DFT results

Calculations on monoclinic Cd<sub>3</sub>TeO<sub>6</sub> (+1.5% biaxial strain in the (010) plane) with DFT (PBEsol) yield a theoretical band-gap energy of 0.54 eV.
Calculations on α-quartz SiO<sub>2</sub> (P3<sub>2</sub>21, #154) (+2.4% biaxial strain in the (0001) plane, other dimensions held) with DFT (PBEsol) yield a theoretical band-gap energy of 5.60 eV. Measurements on unstrained SiO2 (quartz, P3121) find a band gap of 9.0 eV (approximate).
With DFT (PBE), we obtain for a two-dimensional structure of Mo<sub>2</sub>SSe<sub>3</sub> (+0.8% uniaxial strain along a shortest lattice vector) a theoretical band-gap energy of 1.45 eV.
Calculations on Ga<sub>3</sub>PAs<sub>2</sub> (Imm2, #44) (on the lattice of In3PAs2) with HSE06+D4 yield a theoretical band-gap energy of 0.00 eV.
With GW (G₀W₀@PBE), we obtain for perovskite-type RbNbO3 (Amm2) (+2.4% uniaxial strain along [001]) a theoretical band-gap energy of 3.85 eV.
With HSE06@PBE, we obtain for NaH (Fm-3m) (-0.5% biaxial strain in the (001) plane) a theoretical band-gap energy of 4.86 eV.
With DFT (r2SCAN), we obtain for Mo<sub>2</sub>WTa<sub>2</sub> (I4mm, #107) (+1.5% biaxial strain in the (001) plane) a theoretical band-gap energy of 0.00 eV.
With r2SCAN+D4, we obtain for a two-dimensional structure of Sb<sub>2</sub>AsPSe<sub>8</sub> a theoretical band-gap energy of 0.73 eV.
Calculations on a two-dimensional structure of SnGeBi<sub>4</sub>Te<sub>8</sub> (+2% uniaxial strain along a shortest lattice vector) with hybrid DFT (HSE06) yield a theoretical band-gap energy of 0.94 eV.
Calculations on In2GaAlN4 (P3m1) (+0.5% biaxial strain in the (0001) plane) with GW (G₀W₀@PBEsol) yield a theoretical band-gap energy of 1.14 eV.
With rVV10, we obtain for Sc<sub>2</sub>Ge<sub>2</sub>Te<sub>5</sub> (P-3m1, #164) (-4.5% uniaxial strain along [1-100]) a theoretical band-gap energy of 0.31 eV.
With BLYP, we obtain for Sr2TiNbO6 (P4/mmm) a theoretical band-gap energy of 0.00 eV.
Calculations on rock-salt AgCl (Fm-3m) with DFT (LDA) yield a theoretical band-gap energy of 0.61 eV. As measured, it has a band gap of 3.27 eV (indirect).
Calculations on AlGaAs<sub>2</sub> (P-4m2, #115) with hybrid DFT (HSE06) yield a theoretical band-gap energy of 1.99 eV.
Calculations on Na<sub>6</sub>Cl<sub>5</sub>Br (Cmmm, #65) (-0.5% biaxial strain in the (010) plane) with PBE0@PBE yield a theoretical band-gap energy of 6.84 eV.
With DFT (LDA), we obtain for K<sub>2</sub>SeO (P6<sub>3</sub>mc, #186) (-1.6% uniaxial strain along [0001]) a theoretical band-gap energy of 0.81 eV.